Computed values

Formula, System, Method, Remark, Base-10 logarithm of the forward reaction rate constant (s⁻¹) from the adsorbed complex at 300 °C, Base-10 logarithm of the forward reaction rate constant (s⁻¹) from the adsorbed complex at 400 °C
"SiO2(101) (α-cristobalite, 4.9 single silanols/nm²)", "reaction O-H* + TiI4 → O-TiI3* + HI (first ligand exchange), 1.63 nm² cell", transition-state theory on HSE06-D3(BJ)//r2SCAN+rVV10, r2SCAN+rVV10 missed its lab check on barriers, 7.0, 7.8